Tl2MnBr5 (thallium manganese bromide) (No. 143) | r2SCAN+U+rVV10 | maximum on-site magnetic moment: 4.52 μ_B | net magnetization: 0.00 T | magnetic energy difference ΔE = E_other − E_FM (lowest-energy other order): -29 meV per magnetic atom
K2Mn3F6 (potassium manganese fluoride) (No. 12) | r2SCAN+U | volume per atom: 21.6 Å³ per atom
BePdF6 (beryllium palladium fluoride) (No. 5) | r2SCAN meta-GGA | density: 3.48 g/cm^3 | decomposition energy ΔE_d (compound minus competing phases): 49 meV atom⁻¹ | cohesive energy per atom: 3.76 eV/atom
Mn2RuSi (manganese ruthenium silicide) (No. 216) | r2SCAN meta-GGA | density: 7.81 g/cm^3 | cohesive energy per atom: 4.72 eV/atom | electronic DOS g(E_F): 0.56 per eV per atom
Ni3Bi2S2 (nickel bismuth sulfide) (No. 15) | r2SCAN meta-GGA | density: 8.66 g/cm^3 | decomposition energy ΔE_d (compound minus competing phases): 50 meV atom⁻¹ | cohesive energy per atom: 3.76 eV/atom | electronic DOS g(E_F): 0.42 per eV per atom [lab value: Ni3Bi2S2 (parkerite, Pmc21): density 8.4 g/cm³]
K2PdBr5 (potassium palladium bromide) (No. 123) | r2SCAN+rVV10 | volume per atom: 31.6 Å³ per atom
CsMoP2Se7 (C2) | r2SCANh | r2SCANh band gap: 1.79 eV | E_g,dir − E_g (r2SCANh): 0.10 eV
Hf-Re-Tc compound Hf2ReTc3 (No. 166) | r2SCAN meta-GGA | net magnetic moment μ: 0.00 μ_B/atom
Na4BaO3 (sodium barium oxide) (No. 44) | r2SCAN meta-GGA | formation energy per atom: -1.61 eV/atom
LiO6Rh2Sb (No. 149) | DFT (PBE) | net magnetic moment μ: 0.00 μ_B/atom
Mg2ZnNiO4 (magnesium zinc nickel oxide) (No. 123) | DFT (PBE) | formation energy per atom: -1.83 eV/atom
CaMn2N2 (calcium manganese nitride) (No. 115) | r2SCAN meta-GGA | density: 4.21 g/cm^3 | cohesive energy per atom: 4.31 eV/atom
Ni5O6 (nickel oxide) (No. 12) | DFT (HSE06) | HSE06 band gap before the G0W0 quasiparticle correction: 1.58 eV
ZrTiSi (P4/nmm) | r2SCAN meta-GGA (remark: the magnetic order is undecided) | net magnetic moment μ: 0.25 μ_B/atom
Cu2Po4SiZn (No. 82) | HSEsol | net magnetic moment μ: 0.00 μ_B/atom
rock-salt LiCl (Fm-3m) | DFT (PBE) | modulus of rigidity: 20 GPa | Young's modulus: 50 GPa [lab value: shear modulus 20.04 GPa (rock salt, 300 K, Hill average of single-crystal constants, ultrasonic pulse), Young's modulus 47.97 GPa (NaCl structure, polycrystal, 298 K, Voigt-Reuss-Hill average of single-crystal constants, from single-crystal elastic constants)]
CMgN2 (No. 166) | DD-r2SCANH | DD-r2SCANH minimum direct gap minus fundamental gap: 0.59 eV
CrWO3 (chromium tungsten oxide) (No. 148) | r2SCAN+U | density: 8.76 g/cm^3 | decomposition energy ΔE_d (compound minus competing phases): 127 meV atom⁻¹
AgAsF6 (No. 148) | r2SCAN meta-GGA | volume per atom: 14.0 Å³ per atom
Cs3W2I9 (cesium tungsten iodide) (No. 160) | r2SCAN+rVV10 | net magnetic moment μ: 0.00 μ_B/atom
Cs-K-Bi compound CsK2Bi (No. 225) | HSEsol | calculated bandgap: 1.01 eV
ReOCl2 (C2/m) | r2SCAN+rVV10 | formation energy per atom: -1.12 eV/atom
PbMoF6 (lead molybdenum fluoride) (No. 148) | r2SCAN+U | volume per atom: 16.8 Å³ per atom
Cu2MnGa (P4/nmm) | r2SCAN+rVV10 | volume per atom: 12.8 Å³ per atom
BeO3Si (No. 148) | r2SCAN meta-GGA | formation energy per atom: -2.76 eV/atom
CsBeF3 (Pnma) | r2SCAN meta-GGA | density: 3.61 g/cm^3 | decomposition energy ΔE_d (compound minus competing phases): -1 meV atom⁻¹ | cohesive energy per atom: 4.81 eV/atom
Fe5Ti9O26 (iron titanium oxide) (No. 2) | r2SCAN+U | formation energy per atom: -2.71 eV/atom
Sr2ThHfO6 (strontium thorium hafnium oxide) (No. 14) | HSE06 hybrid DFT | calculated direct gap E_g^dir: 6.14 eV
Cr2Se2Br (Pnma) | r2SCAN meta-GGA | maximum on-site magnetic moment: 3.50 μ_B | net magnetization: 0.75 T | absolute value of the spin polarization at E_F: 100 % | magnetic energy difference ΔE = E_other − E_FM (lowest-energy other order): 11.2 meV per magnetic atom
TlLuS2 (P-3m1) | r2SCAN meta-GGA | formation energy per atom: -1.65 eV/atom
Ca2FeTaO6 (calcium iron tantalum oxide) (No. 146) | r2SCAN+U | decomposition energy ΔE_d (compound minus competing phases): 21 meV atom⁻¹
Na2GaAlS4 (sodium gallium aluminum sulfide) (No. 7) | DFT (PBE) | calculated bandgap: 3.05 eV